First-principles data

r²SCAN+rVV10 gives a free-standing HfO₂ slab (parent phase: monoclinic P21/c, orientation: (111), cation layers: 6) (bare, doped with 1 La for Hf and 1 interstitial H per 49 Å² cell, dopants in the middle layers) (remark: not checked against measurements) a mean CN_eff(La) of 6.6, an avg. bond length (La) of 2.364 Å, an average Bader charge on the lanthanum atoms of 2.15 e, a distance between the closest pair of La and H atoms of 3.93 Å and a mean bond-vector change far from the dopant atoms of 0.03 Å.

r²SCAN+rVV10 predicts that a free-standing (-111) film of 6 cation layers cut from monoclinic (P21/c) ZrO2 (with 2 H2O taken up on each face, doped with 1 La for Zr and 1 interstitial H per 44 Å² cell, dopants in the second cation layer) (remark: not checked against measurements) has a mean CN_eff(La) of 6.8, an avg. bond length (La) of 2.357 Å, an average Bader charge on the lanthanum atoms of 2.16 e, a distance between the closest pair of La and H atoms of 3.24 Å and a mean bond-vector change far from the dopant atoms of 0.01 Å.